Compound & Space group & Case & Theory & Result \\
\hline
orthorhombic MnCoPtNi & Pmmm & +0.75% biaxial strain parallel to (001) & PBEsol & density of states within about 0.2 eV of the Fermi level 1.157 states/eV per atom; mean Fermi velocity 2.613 10⁵ m/s; spin polarisation near the Fermi level 30.18 %; largest spin moment on one atom 2.897 μB; energy relative to the unstrained cell 1.438 meV/atom; mean in-plane stress, positive in tension 2.517 GPa \\
hexagonal VNbC$_{2}$ & P$\bar{6}$m2 & - & r2SCAN+SOC & density of states within about 0.2 eV of the Fermi level 0.565 states/eV per atom; mean Fermi velocity 4.533 10⁵ m/s \\
tetragonal SrCo$_{2}$Sn$_{2}$ & I4/mmm & - & PBEsol & density of states within about 0.2 eV of the Fermi level 0.761 states/eV per atom; shear modulus (Hill average) 34.78 GPa; Young's modulus (Hill average) 90.91 GPa; elastic constant C11 124.6 GPa; elastic constant C12 48.39 GPa; elastic constant C13 62.47 GPa \\
tetragonal NbNi$_{2}$Si$_{2}$ & I4/mmm & - & mBEEF & density of states within about 0.2 eV of the Fermi level 0.520 states/eV per atom \\
4H-Ag & P6$_{3}$/mmc & - & r²SCAN & density of states within about 0.2 eV of the Fermi level 0.266 states/eV per atom; mean Fermi velocity 14.21 10⁵ m/s \\
tetragonal Zr$_{2}$TiSn & P4/mmm & - & r²SCAN & density of states within about 0.2 eV of the Fermi level 1.069 states/eV per atom; mean Fermi velocity 2.702 10⁵ m/s; Drude plasma energy (mean over directions) 3.528 eV; Drude plasma energy (in the basal plane) 3.486 eV; Drude plasma energy (along c) 3.609 eV; resistivity times mean free path, ρλ (mean over directions) 13.70 10⁻¹⁶ Ω m² \\
trigonal SrCaAu$_{2}$Ga$_{2}$ & P$\bar{3}$m1 & uniaxial [1$\bar{1}$00] strain of +0.75% & LAK & density of states within about 0.2 eV of the Fermi level 0.474 states/eV per atom \\
rhombohedral Zr$_{3}$CN & R32 & - & LDA & density of states within about 0.2 eV of the Fermi level 0.777 states/eV per atom \\